DFT results

TaIr3Al2 (P4/mmm, no. 123), neutral V(Ir) (13-fold site), 24-atom host supercell, chemical potentials taken from the elemental phases by PBEsol => E_f 2.90 eV
Ti3TaNb2Ru6 (P-3m1, no. 164), neutral V(Ru) (next to 4 Nb and 4 Ti), 36-atom host supercell, chemical potentials taken from the elemental phases by optB86b-vdW (remark: doubtful: it includes the strain energy of another functional's geometry) => E_f 1.28 eV
Mn3Sb, (111)-oriented slab, thickness of about 9 Å, with substitution of the outermost Mn by Fe by PBEsol+SOC => magnetic moment per atom 1.62 μB per atom
YBi2Cu3O6 (C2/m) by r2SCAN => electron effective mass 1.53 mₑ
BaCu2In (R-3m) by HISS => electronic density of states near the Fermi level (within about 0.4 eV) 0.414 states/eV per atom
Sc2Pd2Ag (P4/mbm), (100) surface, 14.7 Å film by PET-OMAD-S (machine-learned potential) => E_surf 1.49 J m-2
BaPtGe3 (I4mm) by PET-OMAD-S (machine-learned potential) => formation energy from the elements -0.69 eV/atom
CrB-type NiB, S(B), substitution level 1/12 by PBEsol+U => electronic density of states near the Fermi level (within about 0.4 eV) 0.331 states/eV per atom
cubic Cs2AgBiBr6, Mg(Bi), substitution level 1/4 by PBEsol (remark: doubtful) => ΔE_sub -1.45 eV
La4Sn2O (I4/mmm, no. 139), (100) face, film 9.6 angstroms in thickness by PBEsol => workfunction 2.67 eV
Pd2ZnIn2 (P4/mbm), (100) surface, 6.9 Å film by PBEsol => E_surf 1.44 J m-2
Ru2B3 (P63/mmc), F substituting for B (6-fold site), 1 in 24 by HISS => electronic density of states near the Fermi level (within about 0.4 eV) 0.222 states/eV per atom
ordered AlP0.5As0.5 (R-3m, no. 166), (11-20) face, film 5.4 angstroms in thickness by SCAN+rVV10 (remark: doubtful: it includes the strain energy of another functional's geometry) => E_surf 1.07 J m-2
MgPbSnSe3 (P3m1) by TASK => calculated smallest valence-to-conduction band gap at the same k-point 1.252 eV
LaAuSi (P63/mmc, no. 194), neutral La(i), 24-atom host supercell, chemical potentials taken from the elemental phases by HSE06 (remark: doubtful: it includes the strain energy of another functional's geometry) => E_f 2.48 eV
VSe (Cmcm) by r2SCAN+D3(BJ) => maximum site-projected spin moment 2.515 μB
U2Ir2Sn (P4/mbm, no. 127), neutral V(Sn), 30-atom supercell by HSE06 (remark: doubtful) => total spin magnetic moment of the cell 24.77 μB
Al5PSb4 (R3m), (11-20) surface, 6.4 Å film by r2SCAN => calculated smallest valence-to-conduction band gap at the same k-point 0.400 eV
Cs2TaClBr5 (I4mm, no. 107), I(Cl), substitution level 1/4 by r2SCAN+D3(BJ)-ATM => electronic density of states near the Fermi level (within about 0.4 eV) 0.778 states/eV per atom
CrCo3 (Pm-3m, no. 221) by MS1 => electronic density of states near the Fermi level (within about 0.4 eV) 0.772 states/eV per atom, spin polarization near E_F -19.42 %, maximum site-projected spin moment 1.330 μB
Sc4Te4Se (C2/m, no. 12) by HSE06 => calculated E_g 0.00 eV
ordered Ba0.5Ca0.5AgZn (P-3m1, no. 164), (11-20) face, film 7.0 angstroms in thickness by PBEsol => workfunction 3.18 eV
Zr3Pd4 (R-3, no. 148), Zn(Pd) (site 2 of 3), substitution level 1/16 by HSE06 => electronic density of states near the Fermi level (within about 0.4 eV) 0.519 states/eV per atom
Sc5Co2As (Fmmm, no. 69), Pb(As), substitution level 1/4 by PBEsol => electronic density of states near the Fermi level (within about 0.4 eV) 1.024 states/eV per atom
SiSn (Fmmm) by HSE06 (remark: doubtful: it includes the strain energy of another functional's geometry) => formation energy from the elements 0.25 eV/atom
In5GaAs2Sb4 (P1, no. 1), Ge(As), substitution level 1/6 by r2SCAN => a-axis length 6.335 Å, cell length b 7.771 Å, unit-cell edge length c 8.914 Å, average of the 4 shortest interatomic distances from the doping site 2.589 Å, change in average atomic volume -0.225 %
HfMoZr4N6 (Pm, no. 6) by HSE06 => shear sound speed (polycrystalline) 4.281 km/s, θ_D from the mean sound velocity 627.6 K
CuAuO2 (I4122), Ni substituting for Au, 1 in 8 by r2SCAN => a-axis length 4.347 Å, unit-cell edge length c 10.55 Å, average of the 4 shortest interatomic distances from the doping site 1.885 Å, change in average atomic volume -2.537 %
Sc2Pd2Ga (Immm, no. 71), neutral V(Pd), 30-atom supercell by r2SCAN => electronic density of states near the Fermi level (within about 0.4 eV) 0.668 states/eV per atom
La2Mo2C3 (C2/m, no. 12), (010) face, film 5.1 angstroms in thickness by PBEsol => electronic density of states near the Fermi level (within about 0.2 eV) 0.618 states/eV per atom
SmPtSi (I41md), (100) surface, 4.2 Å film by PBEsol => electronic density of states near the Fermi level (within about 0.2 eV) 3.717 states/eV per atom, spin polarization near E_F 88.15 %, maximum site-projected spin moment 5.654 μB
ordered Si0.5Ge0.25Sn0.25 (Ama2, no. 40), (100) face, 6.0 Å layer with hydrogen surface passivation by TPSS => ionization potential (IP) 4.80 eV